DFT results

Formula & System & Functional & Remark & Activation barrier for a jump into an adjacent vacant Pd site [eV] \\
\hline
Be_Pd in a-Pd$_{80}$Si$_{20}$ & mean over sites & RPBE on r2SCAN geometries & not checked against measurements; a learned potential made the glass; sites were chosen for an easy hop of the host's atom & 0.60 \\